{"compound": "oxygen on Ir(111)", "method": "HSE06 (our DFT code, free layers: 2, k points: 12, layers: 4)", "O adsorption energy at 1/4 ML [eV]": -1.63, "change in work function at 1/4 ML [eV]": 0.31}
{"compound": "oxygen adlayer on a Ni(111) slab at +7.7% strain with the second metal layer replaced by Pt", "method": "BEEF-vdW (Quantum ESPRESSO)", "remark": "may be unconverged", "change in work function at 1/4 ML [eV]": 0.59}
{"compound": "P hopping along Si²⁺-O-Si³⁺ at a Si(110)/SiO2 interface, model C (across 28: Si-O-Si 144°)", "method": "PET-MAD (a learned potential)", "formation energy relative to the atom in crystalline Si [eV]": 3.02, "energy change in the hop [eV]": 0.544}
{"compound": "reaction between F2(HO)Si-OSiH3 and two molecules of HF", "method": "MP2 (PySCF, basis: jun-cc-pV(Q+d)Z)", "barrier [eV]": 0.174, "reaction energy [eV]": -0.080}
{"compound": "Sn-on-Si substitution with 1 Ni, 1 Ge and 3 Si neighbours at the a-Ni0.50(Si,Ge)0.50-on-Si0.5Ge0.5 contact (layer 3, site 3, sample 3)", "method": "r²SCAN (VASP, relaxed, spin orbit: False)", "segregation energy from the bulk [eV]": -0.279, "shift of the electron barrier [eV]": -0.0805, "volume added by the dopant [Å³]": 9.92}
{"compound": "elementary silicon diffusion step across the O–Ge–O unit, with Si(IV) replaced by Ge, at the SiO2-on-Si(111) boundary (structural model A, around site 16, 139° and 152° Si–O–Si bridges)", "method": "PET-MAD (a learned potential)", "formation energy relative to the atom in crystalline Si [eV]": 2.67, "energy change in the hop [eV]": 0.226}
{"compound": "Σ7(123) grain boundary in Cu with S at interstitial sites 1 and 2", "method": "PET-MAD (a learned potential)", "segregation energy per defect [eV]": -0.947, "excess volume [Å]": 1.43}
{"compound": "a-Ti0.33(Si,Ge)0.67/Si0.5Ge0.5 interface model 1 with B_Ge in plane 2 (site 3, first shell of 1 Ge and 3 Si)", "method": "r²SCAN (VASP, relaxed)", "segregation energy from the bulk [eV]": -0.0447, "shift of the electron barrier [eV]": 0.508, "volume added by the dopant [Å³]": -13.0}
{"compound": "H3Si-AsH2 bond activation by insertion of CF(OCH3)", "method": "CCSD(T) at the basis limit", "binding energy of the complex [kJ/mol]": 9.20, "insertion barrier [kJ/mol]": 49.09, "reaction energy [kJ/mol]": -127.17}
{"compound": "atomic oxygen on the Ir–Ir–Cu(111) surface strained by +4%", "method": "PET-MAD (a learned potential)", "O adsorption energy at 1/4 ML [eV]": -2.72, "O adsorption energy from 1/4 to 1/2 ML [eV]": -2.33, "O adsorption energy from 1/2 to 1 ML [eV]": -0.79, "upright O vibration at 1/4 ML [cm⁻¹]": 551}
{"compound": "Mo Σ5(310) grain boundary with substitutional S at the tight site", "method": "r²SCAN (our DFT code, on a learned potential's structure)", "specific resistance [fΩ m²]": 1.334}
{"compound": "O2 on Zr(0001), with oxygen at 1/4 ML", "method": "r²SCAN (VASP)", "O2 dissociation barrier [eV]": 0.00, "O2 dissociative adsorption energy [eV]": -12.0, "work function before O2 arrives [eV]": 4.07}
{"compound": "In-on-Si substitution with 3 Ti, 2 Ge and 1 Si neighbours at the a-Ti0.62(Si,Ge)0.38-on-Si0.5Ge0.5 contact (layer 1, site 1, sample 3)", "method": "r²SCAN (VASP, relaxed)", "segregation energy from the bulk [eV]": -1.09, "shift of the electron barrier [eV]": -0.0227, "volume added by the dopant [Å³]": 7.97}
{"compound": "Se_Si defect with 2 Ti and 3 Si in its coordination shell at site 1 in plane 1 of the Si/a-Ti0.50Si0.50 junction (wide sample 1)", "method": "PET-MAD (a learned potential, unrelaxed)", "segregation energy from the bulk [eV]": -2.24}
{"compound": "P-for-Si substitution at plane 4, site 1 (4-fold coordinated by Si) in a-Ti0.33Si0.67-on-Si contact sample 1", "method": "r²SCAN (VASP, relaxed)", "segregation energy from the bulk [eV]": -0.48, "shift of the electron barrier [eV]": -0.767, "volume added by the dopant [Å³]": -1.08}
{"compound": "Ru(10-11) GB with C_i at site 1 and C_Ru at the small-volume site", "method": "PET-MAD (a learned potential)", "segregation energy per defect [eV]": -0.224, "boundary energy [J/m²]": -0.147, "excess volume [Å]": 0.962}